Computed values

Calculations on TiNbGe2Si2 in C2 with DFT-r2SCAN yield a DOS within ~0.2 eV of EF of 0.282 states/eV per atom, a polarization-averaged intraband plasma energy of 4.193 eV and a ρ0λ averaged over transport directions of 20.86 10⁻¹⁶ Ω m².